DFT results

Calculations on VTi8 (I4/mmm) with r²SCAN-L (remark: doubtful: it includes the strain energy of another functional's geometry) yield a formation energy of 0.13 eV per atom.

Calculations on BaYBi (I4/mmm) with r2SCAN yield a formation energy of -0.87 eV per atom.

With optB88-vdW, we obtain for AgNiAs (F-43m) a formation energy of 0.16 eV per atom.

With r2SCAN, we obtain for In5GaAl2N4As4 (Pm) a formation energy of -0.26 eV per atom.